Computed values

formula  case  functional  remark  result  experiment
MgRh/c-BN(001) metal-semiconductor junction  -  DFT (r2SCAN)  -  interface energy per unit area 4.15 J m⁻²  -
orthorhombic InS(101)/trigonal PtS2(0001) heterointerface  -  r²SCAN+rVV10 with HSE06 band edges  -  valence band offset (film relative to the substrate) 0.08 eV; conduction band offset (film relative to the substrate) 0.76 eV  -
tetragonal Cu2ZnGeSe4(001) with an orthorhombic ScGe(010) overlayer  -  r²SCAN+rVV10 with HSE06 band edges  this method failed a lab check: a barrier's change between two metals on one substrate  n-type Schottky barrier height -0.08 eV; p-type Schottky barrier height 0.88 eV  -
Ti on CdS(0001)  -  DFT (r2SCAN)  -  interface energy per unit area -1.85 J m⁻²  -
cubic LaSn3(111)/rhombohedral RbLaO2(0001) interface  -  r²SCAN+rVV10  this method failed a lab check: work of separation  work of separation per unit area 0.27 J m⁻²  -
D8m W5Si3(110)/trigonal SiO2(01-11) interface  -  r²SCAN+rVV10  -  minimum interfacial distance 1.85 angstrom  -
K0.5Ag0.5TaO3/BiScO3 on GdScO3(001)  -  a dielectric-dependent hybrid + spin-orbit coupling  this method failed a lab check: barrier for electrons  conduction band offset (second layer relative to the first layer) 0.470 eV  -
F-43m ZnS(110) on Pa-3 MgSe2(110)  -  r²SCAN+rVV10 with HSE06 band edges  -  valence band offset (film relative to the substrate) -0.51 eV; conduction band offset (film relative to the substrate) 0.23 eV  -
Pb(111) contact to 1L WSSe (Se side down)  -  r²SCAN+rVV10 with HSE06 band edges  this method failed a lab check: a barrier's change between two contacts, against spectra  n-type Schottky barrier height 0.748 eV; p-type Schottky barrier height 1.182 eV  -
tetragonal InGaSb2(001) [zincblende (100)]/cubic GaSb(100) heterointerface, fit 2  -  r²SCAN+rVV10  not checked against measurements  valence band offset (film relative to the substrate) 0.06 eV; conduction band offset (film relative to the substrate) -0.38 eV  -
tetragonal AlGaAs2(001) [zincblende (100)]/tetragonal CdSnP2(100) heterointerface, fit 4  -  r²SCAN+rVV10  not checked against measurements  valence band offset (film relative to the substrate) 0.07 eV; conduction band offset (film relative to the substrate) 0.60 eV  -
P63/mmc C(0001) on R-3 ZnPtF6(12-32)  -  r²SCAN+rVV10  -  minimum interfacial distance 2.75 angstrom; dipole-induced potential shift at the interface -2.45 eV  -
substitutional Se at the Al(001)/Si(001) interface, on the Si site  1.69×10¹⁴ per cm²  hybrid DFT (HSE06)  an idealized interface; the same calculation in r2SCAN failed its lab check  n-type SBH 0.42 eV; φB,p 0.73 eV  -
a-Mg0.5P0.5O1.07N0.46/GaN  -  dielectric-dependent PBE0  a learned potential made the glass  calculated Eg of the dielectric 6.729 eV  -
a-BO0.6N0.6/GaN  -  DFT (r2SCAN)  a learned potential made the glass  mass density of the insulator 1.727 g/cc; ε∞ of the gate dielectric 2.635  -
MoSi2 on Si(111), with segregated Ti  -  r²SCAN with HSE06 band edges  this method failed its lab check  n-type Schottky barrier height 0.66 eV; p-type Schottky barrier height 0.46 eV  -
ZrB2/GaSb(100) metal-semiconductor junction  -  DFT (r2SCAN)  -  interface energy per unit area 1.93 J m⁻²  -
InSe(0001) [P-6m2]/monoclinic Gd3BiO3(20-1) interface  -  r²SCAN+rVV10  -  work of separation per unit area 0.98 J m⁻²; minimum interfacial distance 2.67 angstrom; dipole-induced potential shift at the interface 0.61 eV  -
tetragonal CdSnAs2(110)/tetragonal InGaAs2(112) [zincblende (110)] interface, fit 3  -  r²SCAN+rVV10  -  work of separation per unit interface area 1.39 J m⁻²; minimum distance across the interface 2.44 angstrom; dipole-induced energy shift at the interface -0.01 eV  -
Cd on AlSb(110)  -  r²SCAN with HSE06 band edges  this method failed a lab check: a barrier's change between two contacts on one III–V crystal; this method failed a lab check: a barrier's change between two nitrides or other such compounds on Si or Ge  n-type Schottky barrier height 1.19 eV; p-type Schottky barrier height 0.38 eV  -
Ta5Si3 on 3C-SiC(001)  -  DFT (r2SCAN)  -  interface energy per unit area 1.79 J m⁻²  -
rhombohedral Sb2Te3(0001)/tetragonal BiOCl(001) interface  -  r²SCAN+rVV10  -  work of separation per unit area 0.25 J m⁻²; minimum interfacial distance 3.62 angstrom; dipole-induced potential shift at the interface -0.05 eV  -
ZrSSe on PdSe2  -  r²SCAN+rVV10 with HSE06 band edges  this method failed a lab check: barrier for holes  valence band offset (bottom layer relative to the top layer) 0.262 eV  -
In(101) on ZnAl2O4(001) (spinel structure)  -  r²SCAN+rVV10  this method failed a lab check: a work of adhesion's change between two substrates  interface separation energy 0.50 J m⁻²; adhesion work (no more than twice the surface energy of the metal) 0.50 J m⁻²; contact angle (CA) 91 degrees  -
orthorhombic Ba3P4(110) with a tetragonal Mo3B2(100) overlayer  -  r²SCAN+rVV10 with HSE06 band edges  this method failed a lab check: a barrier's change between two metals on one substrate  n-type Schottky barrier height 0.87 eV; p-type Schottky barrier height 0.20 eV  -
rutile-type CoF2(100) with a delafossite PtCoO2(11-20) overlayer  -  r²SCAN+rVV10 with HSE06 band edges  this method failed a lab check: a barrier's change between two metals on one substrate  n-type Schottky barrier height 3.21 eV; p-type Schottky barrier height 1.76 eV  -
Pd/CdS(000-1) metal-semiconductor junction  -  r²SCAN with HSE06 band edges  this method failed a lab check: a barrier's change between two contacts on one III–V crystal; this method failed a lab check: a barrier's change between two nitrides or other such compounds on Si or Ge  n-type Schottky barrier height 0.35 eV; p-type Schottky barrier height 1.81 eV  Pd on CdS: Schottky barrier for electrons 0.62 eV (300 K)
tetragonal BaNb4O6(001)/tetragonal MgF2(100) interface  -  r²SCAN+rVV10  this method failed a lab check: work of separation  work of separation per unit area 0.66 J m⁻²  -
MgIr2/GaN(0001) metal-semiconductor junction  -  DFT (r2SCAN)  -  interface energy per unit area 1.75 J m⁻²  -
D8m W5Si3(110)/tetragonal AgInSe2(110) interface  -  r²SCAN+rVV10  -  minimum interfacial distance 2.48 angstrom; dipole-induced potential shift at the interface -0.02 eV  -
Ru on amorphous HfSiO4  -  DFT (r2SCAN)  a learned potential made the glass  workfunction of the detached gate metal 4.514 eV; rigid work of separation 1.020 J m⁻²  -
tetragonal Nd2O2Te(102)/orthorhombic SiS2(010) interface  -  r²SCAN+rVV10  -  work of separation per unit area 0.33 J m⁻²; minimum interfacial distance 3.08 angstrom; dipole-induced potential shift at the interface -0.09 eV  -